According to DFT (PBEsol), the band of the bend of CH bonded to two C and Ru (the 2nd highest in wavenumber of 5 such; 2 modes per cell) at the reacting site after the step RuCp2 → C10H9Ru* + H* (RuCp2 dissociates at a C-H bond of a ring) on Ru(0001), with a quarter layer of O in hcp hollows (2×2) (1.0 nm² cell) (remark: such values missed their lab check in r2SCAN+rVV10; the product may have lower forms) has a harmonic vibrational frequency (intensity-weighted average) of 1217 cm-1.

At the r²SCAN-D4/SMD//B3LYP-D4 level, the aqueous MoO$_{2}$(OH)-OMoO$_{2}$OH + H$_{3}$PO$_{4}$ reaction (Mo–O cleavage, MoO$_{3}$ cluster model) (1 further explicit water, [etchant] = 1 M, path with the metal binding the incoming group first) (remark: this method missed its lab check; the metal has fewer neighbors than in many solids, so may react far more easily than its film; the metal may hold too few waters; ωB97M-V's barriers on metals are below measured ones; forms with a further bridge, which can be much lower, were left out) shows a Gibbs free energy barrier at 25 °C (largest rise from the reactants or any preceding minimum) of 28.5 kJ mol⁻¹ and a log10(k$_{Eyring}$/s⁻¹) per bond at 25 °C with 1 mol/L etchant of 7.8.

According to ωB97X-D3(BJ), the gas-phase addition RuO4 + SiCl(CH3)3 → RuO3(Si(CH3)3(O))Cl has a Δ‡S at 298 K and 1 bar (singlet PES, referenced to separated reactants) of -159.8 J/(mol K) and a zero-point energy of the singlet transition state relative to the separated reactants of 2.9 kJ mol⁻¹.

According to r2SCAN meta-GGA, the near-interface V_Si-3H complex at SiO$_{2}$ on Si(001), model 2 (2.7 Å deep in Si, measured from interface 1) (remark: one site in one model; includes a wider rearrangement of the stack; not checked against measurements) has a binding energy (positive if bound) relative to 3 separate atoms of interstitial H 7.0 Å into the Si (Fermi level at the VBM of Si) of 5.04 eV, a binding energy (positive if bound) relative to 3 separate atoms of interstitial H 7.0 Å into the Si (Fermi level at mid-gap of Si) of 6.11 eV and a binding energy (positive if bound) relative to 3 separate atoms of interstitial H 7.0 Å into the Si (Fermi level at the CBM of Si) of 5.59 eV.

According to PBEsol on rescaled r²SCAN geometries, cleavage fracture on a (10-10) plane decorated with Al_Ta substitutional defects in hexagonal tantalum(III) nitride (P-6m2, No. 187) (WC-type, Al at 2.95 atoms/nm² (1 per 4 primitive cells of the plane), neutral cell, cleavage between planes 1.70 Å apart, N outermost on one fracture face and Ta on the other) (remark: not checked against measurements; may be of another magnetic state) has a change in the work of rigid separation from the pure host value, per aluminum atom of -2.51 eV, a critical stress σ$_{c}$ for rigid cleavage, estimated at the r²SCAN peak-stress opening of 50.2 GPa and a relative change in peak traction compared with the pure crystal, estimated at the r2SCAN peak opening of -20.3 %.

At the r2SCAN meta-GGA level, a Ga atom (bonded to 5 O; 2.84 Å from the defect) at an O vacancy holding one H (charge +1; as H on metal; the missing O was bonded to 1 In and 2 Ga; nearest metals Ga at 1.9 Å, In at 2.3 Å, Ga at 2.5 Å, Ga at 2.8 Å and Ga at 3.5 Å) in amorphous ternary oxide containing indium and gallium in a mole ratio of 1 to 2 (remark: such values missed their lab check; a learned potential made the glass) shows a C_Q (e²qQ/h) of ⁷¹Ga of 9.8 MHz and an EFG asymmetry parameter η of 0.15.

At the rev-vdW-DF2 level, the reaction CH3CH2OH* → CH3CHOH* + H* on Ir(111) precovered with 1.9 (EtCp) per nm² (1.61 nm² cell) (remark: this method missed its lab check on clean surfaces' barriers; any barrier to entering the layer is left out) shows an apparent activation energy relative to the gas-phase reactant of 0.00 eV.

According to transition-state theory on HSE06-D3(BJ)//r²SCAN+rVV10, the ligand transfer F* + SiCl(CH3)3 → Cl* + SiF(CH3)3, which hands Cl to a top Al atom (originally bonded to 4 F and 2 O) on non-crystalline AlOF (1.39 nm² supercell) (remark: r2SCAN+rVV10 missed its lab check on barriers; one site of one small amorphous model; the starting site has a lower form) has a log10(k/s⁻¹) from the adsorbed state at 150 °C of -0.9, a log10(k/s⁻¹) from the adsorbed state at 250 °C of 1.7 and a log10(k/s⁻¹) from the adsorbed state at 350 °C of 3.4.

According to PBEsol on HSE06 geometries, rhenium substituting for aluminum in wurtzite aluminium nitride (P6$_{3}$mc, No. 186) (charge -1, spin 5/2, about C3v symmetry, nucleus: Al with 4 N at 1.85 to 1.90 Å, 3.02 Å from the atom with the most spin, mean of 9 alike) has an e²qQ/h of ²⁷Al of -3.56 MHz and a spin-up minus spin-down electron count in the atom's Voronoi cell of 0.050 electrons.

According to HSE06 on r²SCAN geometries, a Ga atom (bonded to 4 O; 3.45 Å from the defect) at an O vacancy holding one H (charge -1; as H on metal; the missing O was bonded to 2 Ga and 2 Zn; nearest metals Zn at 1.8 Å, Zn at 2.2 Å, Ga at 2.7 Å, Ga at 3.1 Å and Ga at 3.4 Å) in amorphous multicomponent oxide with In, Ga and Zn cations in a mole ratio of 1:3:6 (remark: such values missed their lab check; a learned potential made the glass; it may ionize in a larger cell; metals trap two of the electrons, and in HSE06 such forms are almost never as stable as charge +1) has a C_Q (e²qQ/h) of ⁷¹Ga of 19.2 MHz.

At the r2SCAN meta-GGA level, a Zn atom (bonded to 4 O; to 3 O without the defect; 2.74 Å from the defect) at interstitial H (charge -1; as a hydroxyl; nearest metals Ga at 2.4 Å, Zn at 2.5 Å, Zn at 2.5 Å, Zn at 2.7 Å and Zn at 2.7 Å) in amorphous ternary oxide containing gallium and zinc in a mole ratio of 1 to 2 (remark: such values missed their lab check; a learned potential made the glass; metals trap two of the electrons, and in HSE06 such forms are almost never as stable as charge +1; includes a lasting rearrangement of the glass) shows a QCC C_Q for Zn-67 of 30.7 MHz and an EFG asymmetry parameter η of 0.61.

At the transition-state theory on r²SCAN+rVV10 with PBEsol's prefactor level, an isolated Ti adatom at the A step of stepped Hf(0001) (square microfacet) (remark: this method missed its lab check on barriers; the slab's magnetism may be an artefact) shows a hop frequency per pathway for crossing the descending step at 25 °C of 1.1e-12 s⁻¹, a hop frequency per pathway for crossing the descending step at 100 °C of 7.8e-08 s⁻¹, a hop frequency per pathway for crossing the descending step at 250 °C of 0.028 s⁻¹ and a hop frequency per pathway for crossing the descending step at 400 °C of 33 s⁻¹.